[HSE06 hybrid DFT] CaYPt2 (space group Fm-3m): calculated bandgap energy = 0.00 eV
[PET-OMat-S (machine-learned potential)] HfTi2SiC4 (space group P3m1): elastic constant C44 = 45.02 GPa, ν_VRH = 0.362, longitudinal acoustic velocity (polycrystalline average) = 6.338 km s⁻¹, aggregate shear-wave velocity VS = 2.950 km s⁻¹, Debye temperature from elastic constants = 418.5 K